Calculated properties

PW6B95-D3(BJ)//ωB97X-D3(BJ) predicts that an intermediate of the gas-phase ligand exchange Ir(acac)(CO)2 + BCl3 → IrCl(CO)2 + BCl2OC(CH3)(CHC(CH3)(O)) (singlet, with both the old and the new bonds; acac: acetylacetonate) (remark: not checked against measurements) has a H(298 K) − ΣH(free reactants, 298 K) of -13.7 kJ mol⁻¹.
PW6B95-D3(BJ)//ωB97X-D3(BJ) predicts that the W(C2H5)F5···Al(C2H5)2F product complex formed by gas-phase ligand exchange between WF6 and Al(C2H5)3 (singlet) (remark: not checked against measurements) has a H(298 K) − ΣH(free reactants, 298 K) of -146.9 kJ mol⁻¹.
PBE0-D3(BJ)//ωB97X-D3(BJ) predicts that the pre-reaction complex of the gas-phase ligand exchange SiH2I2 + AlH3 → SiH3I + AlH2I (singlet) (remark: not checked against measurements) has a H(298 K) − ΣH(free reactants, 298 K) of -40.7 kJ mol⁻¹.
PW6B95-D3(BJ)//ωB97X-D3(BJ) gives the post-reaction complex of the abstraction RuF5 + SiH3 → RuF4 + SiH3F in the gas phase (quintet) (remark: not checked against measurements) a H(298 K) − ΣH(free reactants, 298 K) of -414.6 kJ mol⁻¹.
PW6B95-D3(BJ)//ωB97X-D3(BJ) gives the reactant complex of the gas-phase ligand exchange Si(CH3)3(N(CH3)2) + AlCl3 → SiCl(CH3)3 + Al(N(CH3)2)Cl2 (singlet) (remark: not checked against measurements) a H(298 K) − ΣH(free reactants, 298 K) of -171.4 kJ mol⁻¹.
PBE0-D3(BJ)//ωB97X-D3(BJ) gives the complex formed between TaI5 and SiH3 prior to the gas-phase abstraction yielding TaI4 and SiH3I (doublet) (remark: not checked against measurements; strong spin-orbit coupling is left out) a H(298 K) − ΣH(free reactants, 298 K) of -28.3 kJ mol⁻¹.
ωB97M-V//ωB97X-D3(BJ) predicts that the reactant complex of the gas-phase reaction HfCl4 + SiF(OSiH3)3 → HfCl3F + SiCl(OSiH3)3 (singlet; second reactant: a molecular model of a fluoride; surface modeled: silica) (remark: not checked against measurements) has a H(298 K) − ΣH(free reactants, 298 K) of -50.0 kJ mol⁻¹.
r2SCAN-D4//ωB97X-D3(BJ) predicts that the reactant complex of the gas-phase protolysis MoO2Cl2 + (CH3)3CNH2 → MoO2((CH3)3CNH)Cl + HCl (singlet) (remark: not checked against measurements) has a H(298 K) − ΣH(free reactants, 298 K) of -80.6 kJ mol⁻¹.
PW6B95-D3(BJ)//ωB97X-D3(BJ) gives the Sn(CH3)Cl···Al(CH3)2Cl product complex formed by gas-phase ligand exchange between SnCl2 and Al(CH3)3 (singlet) (remark: not checked against measurements) a H(298 K) − ΣH(free reactants, 298 K) of -138.4 kJ mol⁻¹.
PBE0-D3(BJ)//ωB97X-D3(BJ) predicts that the initial complex formed between Ga(CH3)3 and H2O2 in the gas phase before protolytic cleavage to Ga(CH3)2(OOH) and CH4 (singlet) (remark: not checked against measurements) has a H(298 K) − ΣH(free reactants, 298 K) of -38.7 kJ mol⁻¹.
PBE0-D3(BJ)//ωB97X-D3(BJ) gives the reactant complex of the gas-phase oxidative addition Mo(CH2CHCH2)Cp(CO) + CH3OH → MoH(CH2CHCH2)(CH3O)Cp(CO) (singlet) (remark: not checked against measurements) a H(298 K) − ΣH(free reactants, 298 K) of -83.8 kJ mol⁻¹.
ωB97M-V//ωB97X-D3(BJ) predicts that a reaction intermediate of RhCl(PF3) + SiH2Cl2 → RhH(SiHCl2)Cl(PF3) (oxidative addition, gas phase) (triplet, with both the old and the new bonds) (remark: not checked against measurements) has a H(298 K) − ΣH(free reactants, 298 K) of -50.9 kJ mol⁻¹.